Computed values

We ran HSE on a pair made of a Sn atom occupying a Si lattice site and a Ge atom occupying a Si lattice site in alpha-quartz silicon dioxide (#154) (charge -1, spin 1/2, about C1 symmetry, nucleus: O with 1 Ge at 1.71 Å and 1 Sn at 2.08 Å, 2.08 Å from the atom with the most spin) (remark: a lower, rearranged state exists) and found that its smallest-magnitude principal value of the ¹⁷O hyperfine tensor is -78.2 MHz, its principal component of A(¹⁷O) with the second-largest magnitude is -78.7 MHz, its ¹⁷O HFC principal value A_ii (greatest in magnitude) is -197 MHz and its core spin-polarisation contribution to A_iso(¹⁷O) is 32.2 MHz. We ran HSE on a Mo atom occupying a Zr lattice site in monoclinic zirconium dioxide (charge -1, spin 3/2, about C1 symmetry, nucleus: O with 3 Zr at 2.14 to 2.25 Å and 1 Mo at 2.16 Å, 2.16 Å from the atom with the most spin) and found that its smallest-magnitude principal value of the ¹⁷O hyperfine tensor is 0.27 MHz, its principal component of A(¹⁷O) with the second-largest magnitude is 0.43 MHz, its ¹⁷O HFC principal value A_ii (greatest in magnitude) is 3.58 MHz and its core spin-polarisation contribution to A_iso(¹⁷O) is 0.79 MHz. When W on Hf's site next to Y on Hf's site in monoclinic HfO2 (P21/c) (charge 0, spin 1/2, about C1 symmetry, nucleus: O with 1 W at 1.92 Å, 1 Hf at 2.10 Å and 1 Y at 2.34 Å, 1.92 Å from the atom with the most spin) is calculated with HSE, the smallest-magnitude principal value of the ¹⁷O hyperfine tensor is 6.71 MHz, the principal component of A(¹⁷O) with the second-largest magnitude is 9.03 MHz, the ¹⁷O HFC principal value A_ii (greatest in magnitude) is -14.6 MHz and the core spin-polarisation contribution to A_iso(¹⁷O) is 3.58 MHz. We ran HSE on a pair made of a F atom occupying an O lattice site and a F atom occupying an O lattice site in magnesia (#225) (charge +1, spin 1/2, about D2h symmetry, nucleus: O with 6 Mg at 2.09 to 2.10 Å, 4.66 Å from the atom with the most spin, mean of 8 alike) (remark: this charge is never the stable one) and found that its smallest-magnitude principal value of the ¹⁷O hyperfine tensor is -10.2 MHz, its principal component of A(¹⁷O) with the second-largest magnitude is -10.2 MHz, its ¹⁷O HFC principal value A_ii (greatest in magnitude) is -10.5 MHz and its core spin-polarisation contribution to A_iso(¹⁷O) is -0.20 MHz. When a pair made of a N atom occupying an O lattice site and an Ag atom occupying a Zn lattice site in B4 zinc(II) oxide (charge 0, spin 1, about C1 symmetry, nucleus: O with 3 Zn at 1.95 to 1.96 Å and 1 Ag at 2.15 Å, 3.57 Å from the atom with the most spin) is calculated with HSE (remark: the ground state is unsure), the smallest-magnitude principal value of the ¹⁷O hyperfine tensor is -1.14 MHz, the principal component of A(¹⁷O) with the second-largest magnitude is -5.07 MHz, the ¹⁷O HFC principal value A_ii (greatest in magnitude) is -26.8 MHz and the core spin-polarisation contribution to A_iso(¹⁷O) is 8.29 MHz. When C on O's site next to Zn on Al's site in α-Al2O3 (R-3c) (charge 0, spin 1/2, about C1 symmetry, nucleus: O with 3 Al at 1.82 to 2.03 Å and 1 Zn at 2.11 Å, 2.55 Å from the atom with the most spin) is calculated with HSE (remark: this charge is never the stable one), the smallest-magnitude principal value of the ¹⁷O hyperfine tensor is -23.5 MHz, the principal component of A(¹⁷O) with the second-largest magnitude is -23.7 MHz, the ¹⁷O HFC principal value A_ii (greatest in magnitude) is -57.7 MHz and the core spin-polarisation contribution to A_iso(¹⁷O) is 9.00 MHz. When a Co atom occupying a Ti lattice site in tetragonal STO (charge -1, spin 2, about C1 symmetry, nucleus: O with 1 Co at 1.85 Å, 1 Ti at 2.05 Å and 3 Sr at 2.64 to 2.78 Å, 1.85 Å from the atom with the most spin) is calculated with HSE (remark: the ground state is unsure; some of the distortion may be the host's own), the smallest-magnitude principal value of the ¹⁷O hyperfine tensor is -17.1 MHz, the principal component of A(¹⁷O) with the second-largest magnitude is -17.4 MHz, the ¹⁷O HFC principal value A_ii (greatest in magnitude) is -22.9 MHz and the core spin-polarisation contribution to A_iso(¹⁷O) is 9.34 MHz. We ran HSE on a pair made of an In atom occupying a Ga lattice site and a Fe atom occupying a Ga lattice site in monoclinic gallium(III) oxide (charge 0, spin 5/2, on the Ga site with 6 O at a mean 2.00 Å and the Ga site with 6 O at a mean 2.00 Å, about C1 symmetry, nucleus: O with 2 Ga at 1.83 to 1.94 Å and 1 Fe at 1.95 Å, 1.95 Å from the atom with the most spin) and found that its smallest-magnitude principal value of the ¹⁷O hyperfine tensor is -9.50 MHz, its principal component of A(¹⁷O) with the second-largest magnitude is -12.5 MHz, its ¹⁷O HFC principal value A_ii (greatest in magnitude) is -18.8 MHz and its core spin-polarisation contribution to A_iso(¹⁷O) is 3.68 MHz.